DFT results

DFT (PBEsol) run on Nb2W4Mo3 [P-3m1, no. 164] finished: ΔHf = -0.05 eV per atom
SevenNet-l3i5 (machine-learned potential) run on TaNbWMo [F-43m, no. 216] finished: GH = 44.73 GPa, E_VRH = 126.1 GPa, elastic stiffness coefficient c11 = 299.4 GPa, elastic stiffness coefficient c12 = 199.1 GPa, elastic stiffness coefficient c44 = 41.44 GPa, νH = 0.410; vs lab value: TaNbWMo (Im-3m): Young's modulus = 220 GPa (296 K, from compression stress-strain curve, compression test)